DFT results

Calculations on [Ir(C$_{6}$H$_{5}$N$_{3}$)(H$_{2}$O)$_{5}$]3+ in water (octahedral, singlet, ligand bound by 1 ring N, protonated at ring N; ligand, in any protonation state: benzotriazole) with B3LYP-D4/C-PCM with no outer waters yield a length of the bond between Ir and the ring N of the ligand of 2.008 angstrom, a shortest iridium–water bond length of 2.061 angstrom and a longest Ir–O(aqua) distance of 2.097 angstrom.